First-principles data

crystal & space group & case & functional & remark & result \\
\hline
m-zirconium oxide & - & Cr$_\text{Zr}$ center, charge +1, spin 1/2, about C1 symmetry, nucleus: O with 1 Cr at 1.62 Å and 2 Zr at 2.43 to 2.58 Å, 1.62 Å from the atom with the most spin & DFT-HSE06 & - & oxygen-17 hyperfine interaction tensor eigenvalue closest to zero -1.82 MHz; ¹⁷O HFC principal value A$_{ii}$ (second largest in magnitude) 17.3 MHz; principal component of A(¹⁷O) with the largest absolute value 27.6 MHz; A$_{iso}$^core(¹⁷O) -25.1 MHz \\
ZnO(10$\bar{1}$0) (wurtzite), fluorinated, 11.9 F per square nanometre & - & surface O atom (bonded to 4 Zn; 1.6 Å below the adsorbate-free surface's top heavy atom) beside intact adsorbed aniline, coverage 0.75 per nm² & HSE06 ΔSCF on r2SCAN+rVV10 geometries & its lab check passed, but had no case like this; the surface is metastable, as it has a lower form; a bond of the surface opens & O 1s binding energy (referenced to the vacuum level of the adsorbate-free surface, calibrated to one measured line) 537.34 eV; O 1s core-level shift with respect to the substrate line 0.10 eV \\
the reaction HI* → H* + I* on Mo(110) precovered with 10.7 F per nm² & - & 1.12 nm² cell & rev-vdW-DF2 & not checked against measurements; an adsorbed state may be short-lived; the layer rearranges into a higher form than its reference, and a lower one may exist; the layer has a lower arrangement that the search missed & reaction energy with each species adsorbed separately -2.21 eV \\
In$_2$O$_3$ (amorphous) & - & reaction In-O + NH3 → In-NH2 + H-O of one molecule with one In-O bond, at one 2.15 Å bond picked for a low product, with the attacked In bonded to 6 O, and the leaving O to 4 In at angles of 95°, 103° and 124° to the bond & rev-vdW-DF2 on r2SCAN+rVV10 geometries & barely checked against measurements; a learned potential made the glass; other bonds change too; probably about 0.2 eV too low, to judge by coupled cluster on molecules; the search is unsure in glasses with a metal; leaves out any barrier to the bond's final parting & energy of the transition state with respect to the separated reactants (free molecule and glass) 2.05 eV; barrier to reaction from the molecule's energetically most favourable state beside the bond 0.89 eV \\
ordered GeSe$_{0.75}$S$_{0.25}$ & P$\bar{1}$ & W$_\text{Ge}$ center, an ordered alloy, on the 2i site with 1 S + 2 Se neighbours at a mean 2.53 Å & DD-RSH-CAM & - & nearest-neighbour W–S distance, charge state -2 2.46 Å; Δr(W) from the lattice site, q = -2 0.84 Å \\
otherwise hydrogen-terminated diamond(111) & - & reaction B(CH3)3(g) → B(CH3)2* + CH3* (dissociative adsorption) at two neighbouring top atoms (bare C and bare C), 0.88 nm² cell & HSE06-D3(BJ)//r2SCAN+rVV10 & r2SCAN+rVV10 missed its lab check on barriers; a spin crossing wasn't calculated; a structure isn't fully relaxed; its electronic state is in doubt & relative energy of the transition state (zero = separated reactants) -0.05 eV \\
carborundum & F$\bar{4}$3m & substitutional Mg on the Si site at a perfect screw dislocation, Burgers vector 1/2⟨110⟩, line along ⟨110⟩, core structure: glide set, reconstructed with a double period, one defect per 12.3 Å of line & dielectric-dependent r2SCAN hybrid on r2SCAN geometries & the same calculation in r2SCAN missed its lab check in Si & defect–dislocation interaction energy at E$_F$ = E$_g$/2 above the VBM, attraction counted as positive, charge 0 at the core and -1 in bulk 1.98 eV \\
MgZnO$_2$ in space group Pmc2₁ doped to 1.3×10²¹ cm⁻³ with F on the O sublattice (3.12% of sites) & - & ordered alloy, periodic array of neutral dopants, site beside 2 Mg and 2 Zn, at the undoped r2SCAN lattice, site symmetry m, no spin-orbit coupling & DFT-r2SCAN & not checked against measurements; another form is close in energy, and other methods may prefer it & penetration of the Fermi level into the conduction band of the impurity-free host with as many electrons in a uniform positive background 1.101 eV \\
slab of Ge(110) whose top-layer atoms are each capped with one H & - & etch step (*Ge)(*GeH)2GeF + HF(g) + H2O(g) → (*GeH)2GeF2 + *GeH + H2O(g) (HF breaking the Ge-Ge back bond, with H2O as the proton's relay), 1.36 nm² cell & r2SCAN+rVV10 & - & outward surface dipole change per cell from before to after the step, with any gas-phase product removed -0.27 e Å \\
pristine β-Si$_3$N$_4$(10$\bar{1}$0) & - & F atom (in F4W; bonded to W; one of 4 alike) of reacted WF6 (split into F4W (on N) and 2 × F (on Si)), coverage 0.76 per nm² & PBEsol ΔSCF on r2SCAN+rVV10 geometries & not checked against measurements; other products may be lower; less sure, as electrons probably drifted into a level that the hole pulls down & F 1s binding energy shift relative to F bonded to W in gas-phase WF$_6$ -2.69 eV \\
AbC BcA parallel bilayer of CdI$_2$-structured ZnI$_2$ & - & sites lettered from the bottom, anions in capitals & r2SCAN+rVV10 & rough, as the fitted sliding curve is poor & rigid-layer shear (C) mode frequency 11.3 1/cm \\
cubic boron monoarsenide & F$\bar{4}$3m & Cl$_\text{i}$ center, charge +1, no free-carrier scattering, 1e20 defects/cm³ & HSE06 (partly with r2SCAN force constants) + T-matrix and Boltzmann transport & the same calculation in r2SCAN missed its lab check on dopants that give free carriers; from a small supercell, whose images affect the defect strongly; rough, as an atom is too loosely held to be harmonic & mode-averaged phonon-defect scattering rate at ν = 1.5 THz 1.1 ns⁻¹; mode-averaged phonon-defect scattering rate at ν = 2 THz 110 ns⁻¹; mode-averaged phonon-defect scattering rate at ν = 3 THz 6.0 ns⁻¹; mode-averaged phonon-defect scattering rate at ν = 4 THz 53 ns⁻¹; mode-averaged phonon-defect scattering rate at ν = 6 THz 64 ns⁻¹; mode-averaged phonon-defect scattering rate at ν = 8 THz 65 ns⁻¹ \\
scission of the Si–O bond in the borosilicate glass model cluster Si(OH)$_3$-OB(OH)$_2$ by aqueous H$_2$F$_3$⁻ & - & 3 further explicit waters, etchant at 1 mol/L, associative path & ωB97M-V/SMD//B3LYP-D4 & this method missed its lab check & free energy of activation ΔG$_{act}$ (25 °C, max. rise from reactants or any prior minimum) 34.3 kJ/mol; log₁₀(k$_{TST}$/s⁻¹) per bond (25 °C, [etchant] = 1 M) 6.8; log k$_2$ (Eyring, per bond, k$_2$ in M⁻¹ s⁻¹, 25 °C, infinite dilution) 6.8 \\
cubic yttrium(III) oxide & Ia$\bar{3}$ & Sb$_\text{Y}$ center, charge +1, spin 1/2, on the Y site with 6 O at a mean 2.28 Å, about C3 symmetry, nucleus: O with 1 Sb at 2.22 Å and 3 Y at 2.29 to 2.35 Å, 2.22 Å from the atom with the most spin, mean of 3 alike & DFT-HSE06 & this charge is never the stable one & N$_p$↑ − N$_p$↓ in the atom's PAW sphere 0.089 electrons \\
A-type lanthanum(III) oxide & - & Cu$_\text{La}$ center & DFT-r2SCAN & the spin is unsure & local magnetic moment on the Cu atom in charge state +4, within its PAW sphere 0.03 μB; local magnetic moment on the Cu atom in charge state +3, within its PAW sphere 0.02 μB; local magnetic moment on the Cu atom in charge state -1, within its PAW sphere 0.58 μB \\
FE Hf$_{0.5}$Zr$_{0.5}$O$_2$(111) (Pca2_1) between (111)-oriented rhodium plates with no voltage across them & - & 6 cation planes thick, ordered alloy, fcc Rh strained to fit the film, abrupt single-domain model, polarization counted from cubic fluorite, with 1/2 H added for each outermost cation at its top interface, polarized toward the top interface, at the interface that the polarization points toward & r2SCAN+rVV10 & not checked against measurements & number of contacts per unit area between film Zr and electrode Rh atoms 15.5 per nm²; smallest interatomic separation between film-side Zr and electrode-side Rh 2.88 Å; mean contact distance between the film's zirconium and the electrode's rhodium atoms 3.32 Å; number of contacts per unit area between film Hf and electrode Rh atoms 13.3 per nm²; smallest interatomic separation between film-side Hf and electrode-side Rh 2.92 Å; mean contact distance between the film's hafnium and the electrode's rhodium atoms 3.28 Å \\
rutile (titania) & - & Ru$_\text{Ti}$ center, net spin 1 μB at charge +3 and 2 μB at charge +2 & DFT-r2SCAN & depends on the cell's size; such energies were too low in their lab check & vertical optical emission energy, conduction band to defect, charge +3 before capture 1.56 eV \\
hydroxylated monoclinic HfO$_2$($\bar{1}$11) surface (2.3 terminal OH/nm², 2.3 bridging OH/nm²) & - & N atom (bonded to 2 C and Sn; N-C 1.44 to 1.45 Å, N-Sn 2.07 Å) of intact adsorbed Sn(NMe2)4, coverage 0.76 per nm² & r2SCAN on r2SCAN+rVV10 geometries & at best metastable, as a reacted form is lower & net Bader charge of the nitrogen atom in the ground state -1.28 e; QTAIM charge of N in the presence of the core hole, including the hole's charge -1.19 e; adsorbate Bader electron gain in the core-hole state (overstates charge transfer) 0.15 \\
an extra Bi atom in amorphous Ta36Si14N50 & - & relaxed from the largest voids, mean over sites & RPBE on r2SCAN geometries & the same calculation in r2SCAN missed its lab check; a learned potential made the glass; some hops end in hardly any well; the glass settled further at some sites; an estimate, as the glass settled further at some sites; other atoms move most in some hops; single hops understate the barrier to diffusion & saddle-point solution energy of the lowest-barrier hop vs. bulk Bi 4.69 eV \\
pristine (110) face of NiAl & - & ordered monolayer of the thiol C6H5F9S (R-SH → RS* + ½ H2, R = 1H,1H,2H,2H-perfluorohexyl) & BEEF-vdW on rev-vdW-DF2 geometries & this kind of calculation missed its lab check & surface coverage that minimizes the energy per molecule (out of 2.47, 2.89 and 3.46) 3.46 molecules/nm² \\
alpha-aluminium oxide & - & F$_\text{O}$-C$_\text{O}$ complex, in its lowest form at each charge & DD-r2SCAN & the spin is unsure; its two charges lie on unlike sites or axes; not checked against measurements & (0/+1) CTL above the VBM 4.23 eV; pressure coefficient of ε(+1/0) − E$_V$ 4 meV/GPa; pressure coefficient of the energy separation from the (+1/0) level up to the CBM 46 meV/GPa \\
amorphous Ga-Zn-O with Ga:Zn = 5:1 & - & O atom (bonded to 3 Ga; 2.72 Å from the defect) at an O vacancy holding two H (charge 0; as two H on metals; the missing O was bonded to 3 Ga; nearest metals Ga at 1.7 Å, Ga at 1.9 Å, Ga at 2.1 Å, Zn at 2.9 Å and Ga at 3.0 Å) & LAK on r2SCAN geometries & such values missed their lab check; a learned potential made the glass & NQCC C_Q for ¹⁷O 3.83 MHz \\
Rh(111) (clean surface) & - & ordered monolayer of the phosphonic acid C12H24F3O3P (R-PO(OH)2 → RPO3H* + ½ H2, R = 12,12,12-trifluorododecyl), 4.6 molecules per nm², 2 per cell & rev-vdW-DF2 & - & number of gauche dihedrals in the tail chains 0 per cell; average number of bonds between adsorbate and surface, N$_b$ 2 per molecule; average adsorbate–substrate bond length d(O–Rh) 2.13 Å \\
isolated Mn adatom on Ag(111) under 3% biaxial compressive strain & - & - & DFT-PBEsol & the same calculation in r2SCAN+rVV10 missed its lab check on metal adatoms & adatom binding energy relative to the free atom (negative = bound) -2.142 eV \\
tetragonal SrTiO3 & I4/mcm & Pt on Ti's site, net spin 1 μB at charge +1 and 0 μB at charge 0 & DFT-r2SCAN & depends on the cell's size; may include a distortion of the host itself; from an extrapolated curve; such values missed their lab check & reorganisation energy λ for q = +1, starting at the q = 0 equilibrium geometry 0.64 eV; HR factor, q = +1, starting at the q = 0 geometry 12 \\
diamond cubic elemental silicon & - & Sn$_\text{Si}$-Se$_\text{Si}$ complex, in its lowest form at each charge & DD-r2SCAN & - & lowest diagonal component of the elastic dipole tensor in its principal axes, for charge state +1 and a Fermi level at the valence band edge (positive if it swells the crystal) 7.7 eV; median eigenvalue of P$_{ij}$ for q = +1 and E$_F$ = E$_v$ (positive = lattice expansion) 11.3 eV; largest principal value of the elastic dipole tensor in charge state +1 with the Fermi level at the VBM (positive for lattice expansion) 11.3 eV \\
a-In–Ga–Zn–O with cation ratio In:Ga:Zn = 1:4:1 & - & O atom (neighbours Ga at 1.86 Å (which has 4 O), In at 2.06 Å (5 O), In at 2.15 Å (5 O)), defect-free, quenched sample 1, 1 eV broadening, energy scale calibrated to ZnO's measured peak & LAK with a full core hole on r2SCAN geometries & not checked against measurements; a learned potential made the glass & O K-edge absorption cross section at the 1st of 3 peaks 1.07 Mb; σ$_{abs}$ at O K-edge peak 2 of 3 0.82 Mb; maximum cross-section of the 3rd of 3 peaks in the O K-edge absorption spectrum 0.48 Mb \\
Si-C bond rupture in the Si(OH)$_3$-CH$_2$F model cluster by acid hydrolysis with H$_3$O⁺(aq), representing a pristine or plasma-processed low-k film & - & 3 further explicit waters, etchant at 1 mol/L, associative path & LC-ωPBE-D3(BJ)/SMD//B3LYP-D4 & this method missed its lab check; probably too high, as the hydronium must stay beside the bond & free energy of activation ΔG$_{act}$ (25 °C, max. rise from reactants or any prior minimum) 194.1 kJ/mol; log₁₀(k$_{TST}$/s⁻¹) per bond (25 °C, [etchant] = 1 M) -21.2 \\
HfSSe monolayer (S-Hf-Se from the bottom) on ZrS$_2$, the upper layer displaced by 7/12 of the long diagonal of the cell relative to AbC CaB stacking & - & sites lettered from the bottom, anions in capitals, strained to a common lattice, AbC AbC is at 1/3 & r2SCAN+rVV10 & not checked against measurements & total energy referenced to the AbC AbC stacking order 24.27 meV per unit cell; perpendicular distance between facing atomic planes of neighbouring layers 3.171 Å; electrostatic potential step Δφ across the slab (vacuum above minus below) -34.0 mV \\
N$_2$H$_4$* + I* → NH$_2$NH* + HI* on the Mo/N-terminated β-Mo$_2$N(001) surface & - & - & harmonic transition-state theory on rev-vdW-DF2 & this method missed its lab check on barriers & base-10 logarithm of the per-site forward rate constant in s⁻¹ at 200 °C and unit coverages -6.9; base-10 logarithm of the per-site forward rate constant in s⁻¹ at 300 °C and unit coverages -3.4; base-10 logarithm of the per-site forward rate constant in s⁻¹ at 400 °C and unit coverages -0.9; log₁₀(k_−1/s⁻¹), reverse step, per site with θ = 1 for each reacting adsorbate, T = 300 °C 9.7 \\
substitutional Co (Si site) at the (101) twin boundary of NiSi in the MnP structure & - & 1.98 solute atoms per nm² & DFT-PBEsol & a lower structure may exist & μ(Co solute) 1.08 μB \\
protolytic elimination of CH$_4$ from Sn(CH$_3$)$_4$ + CH$_3$SH to form Sn(CH$_3$S)(CH$_3$)$_3$ in the gas phase & - & - & ωB97M-V//ωB97X-D3(BJ) & this method missed its lab check on activation energies & activation enthalpy at 298 K relative to the separated reactants on the singlet surface 160.0 kJ/mol \\